Simulation summary

Calculations on an Y–Si defect pair (YHf–SiHf) in monoclinic hafnium dioxide with PBE0 (remark: some electrons of Si_Hf–Y_Hf(-2) may be the host's own) yield an association energy (Si_{Hf}′ + Y_{Hf}′ ⇌ (Si_{Hf}–Y_{Hf})′′, energy cost of separating the pair) of 0.08 eV.